Calculations on BaCs2F6Sr (Fm-3m) with DFT (PBE) yield a calculated electronic band gap of 5.76 eV.
With DD-r2SCANH with spin-orbit coupling, we obtain for ordered Cs0.5Li0.5Br (P4/nmm) a calculated electronic band gap of 7.23 eV.